DFT results

r2SCAN+rVV10 run on atomic Cl adsorbed on Ge(100)-(2×1), with one Cl on each dimer atom, coverage 0.78 per nm² (remark: a self-trapped state could be lower; the gap nearly closes, so it's sensitive to the cell and method; a bond of the surface opens) finished: shortest Cl_ads–Ge_surf bond distance = 2.15 angstrom